Computed values

Task: estimate the r²SCAN result for the (11-20) facet of rhombohedral hafnium carbide (Hf2C) in R-3m (6.5 Å thick layer).
Answer: γ_surf 2.93 J m⁻²

Q: What does WC give for the (10-11) surface of MgPd3Au3 in P63/m (7.6 Å film) (remark: doubtful: it includes the strain energy of another functional's geometry)?
A: The γ_surf is 1.77 J m⁻².

Q: What does r²SCAN give for the (100) surface of AgIn8 in I4/mmm (19.6 Å film)?
A: The γ_surf is 0.39 J m⁻².

Task: estimate the vdW-DF-cx result for the (100) facet of orthorhombic cesium rubidium palladium selenide (CsRbPdSe2) in Imm2 (15.3 Å thick layer) (remark: doubtful: it includes the strain energy of another functional's geometry).
Answer: γ_surf 0.72 J m⁻²

Q: What does HSE06 give for the tetragonal intermetallic Ti4MoCo3 (110) surface in P4/mmm (10.7 Å thick layer) (remark: doubtful: it includes the strain energy of another functional's geometry)?
A: The γ_surf is 2.04 J m⁻².

Q: What does HSE06 give for the trigonal intermetallic PdNi (11-20) surface in P3m1 (5.3 Å thick layer) (remark: doubtful: it includes the strain energy of another functional's geometry)?
A: The γ_surf is 1.48 J m⁻².

Task: estimate the MS-B86bl result for the (110) surface of Zr4PtCu in P4/mmm (9.3 Å film) (remark: doubtful: it includes the strain energy of another functional's geometry).
Answer: γ_surf 1.73 J m⁻²

Task: estimate the PBEsol result for the monoclinic germanium(IV) oxide (100) surface in C2/m (13.7 Å thick layer).
Answer: γ_surf 0.82 J m⁻²

Task: estimate the r²SCAN result for the trigonal ordered Cs0.5Na2.5Bi (11-20) surface in P3m1 (5.4 Å thick layer) (remark: doubtful: it includes the strain energy of another functional's geometry).
Answer: γ_surf 0.26 J m⁻²

Q: What does HSE06 give for the (11-20) facet of rhombohedral magnesium lead tin sulfide (Mg2Pb2SnS5) in R3m (3.9 Å thick layer)?
A: The γ_surf is 0.13 J m⁻².

Q: What does LDA give for the (001) surface of ScIrAl2 in Cmcm (14.0 Å film) (remark: doubtful: it includes the strain energy of another functional's geometry)?
A: The γ_surf is 1.82 J m⁻².

Task: estimate the HSE06 result for the tetragonal intermetallic Zr2NbRh (110) surface in P4/mmm (4.7 Å thick layer) (remark: doubtful: it includes the strain energy of another functional's geometry).
Answer: γ_surf 1.71 J m⁻²

Q: What does PET-MAD-S 1.6 (machine-learned potential) give for the trigonal intermetallic Mg6Pd2Cu (11-20) surface in P-3m1 (6.9 Å thick layer)?
A: The γ_surf is 0.93 J m⁻².

Q: What does MEAM (force field) give for the hexagonal cobalt metal (0001) surface in P6/mmm (10.4 Å thick layer)?
A: The γ_surf is 1.88 J m⁻².
As measured, Co (phase not stated) has a mean surface energy of 2.282 J/m² (high temperature, printed temperature unit doubtful).

Q: What does r²SCAN give for the monoclinic intermetallic AuAg3 (010) surface in C2/m (5.7 Å thick layer)?
A: The γ_surf is 1.07 J m⁻².

Q: What does HSE06 give for the tetragonal YFe2BSi (100) surface in I4mm (5.6 Å thick layer) (remark: doubtful: it includes the strain energy of another functional's geometry)?
A: The γ_surf is 1.88 J m⁻².

Task: estimate the PBEsol result for the hexagonal Ti4GaC2As (11-20) surface in P-6m2 (4.6 Å thick layer).
Answer: γ_surf 2.44 J m⁻²

Q: What does PBEsol give for the orthorhombic germanium disulphide (010) surface in Fdd2 (15.0 Å thick layer)?
A: The γ_surf is 0.27 J m⁻².

Task: estimate the r²SCAN result for the orthorhombic intermetallic CaPtAl (100) surface in Pnma (14.2 Å thick layer).
Answer: γ_surf 1.31 J m⁻²

Q: What does PBEsol give for the (001) facet of orthorhombic zirconium copper silicide (Zr2CuSi4) in Cmcm (9.2 Å thick layer)?
A: The γ_surf is 2.02 J m⁻².

Task: estimate the HSE06 result for the (110) surface of Sc5Pt4Zn in P4/mmm (9.4 Å film) (remark: doubtful: it includes the strain energy of another functional's geometry).
Answer: γ_surf 1.32 J m⁻²

Task: estimate the MACE-MPA-0 (machine-learned potential) result for the monoclinic intermetallic Hf5In2 (100) surface in C2/m (6.3 Å thick layer).
Answer: γ_surf 1.53 J m⁻²

Q: What does PBEsol give for the (11-20) surface of NiPt in P3m1 (5.3 Å film)?
A: The γ_surf is 2.41 J m⁻².

Task: estimate the PET-OMat-S (machine-learned potential) result for the orthorhombic PdNiGeSi (010) surface in Pmc2_1 (17.8 Å thick layer).
Answer: γ_surf 1.34 J m⁻²

Task: estimate the PBEsol result for the tetragonal Ti2NbCN2 (110) surface in I4mm (6.4 Å thick layer).
Answer: γ_surf 1.63 J m⁻²

Task: estimate the PBEsol result for the (100) surface of MgPt5Al2 in I4/mmm (10.0 Å film).
Answer: γ_surf 1.89 J m⁻²

Q: What does HSEsol give for the B2 uranium monoarsenide (110) surface (7.3 Å thick layer) (remark: doubtful: it includes the strain energy of another functional's geometry)?
A: The γ_surf is 1.00 J m⁻².

Q: What does r²SCAN give for the orthorhombic intermetallic VIr2Al8 (001) surface in Immm (11.1 Å thick layer)?
A: The γ_surf is 2.12 J m⁻².

Task: estimate the PBEsol result for the hexagonal intermetallic Au2Cu (10-10) surface in P-62m (6.5 Å thick layer).
Answer: γ_surf 1.25 J m⁻²

Q: What does r2SCAN+rVV10 give for the tetragonal K2MnCl4Br2 (101) surface in I4/mmm (11.3 Å thick layer) (remark: doubtful: it includes the strain energy of another functional's geometry)?
A: The γ_surf is 0.16 J m⁻².

Task: estimate the r²SCAN result for the (100) facet of tetragonal platinum silicide (Pt4Si) in P4/nmm (5.9 Å thick layer).
Answer: γ_surf 1.87 J m⁻²

Q: What does MS1 give for the (110) surface of Au4Ag3Sn2 in C2/m (7.7 Å film) (remark: doubtful: it includes the strain energy of another functional's geometry)?
A: The γ_surf is 0.74 J m⁻².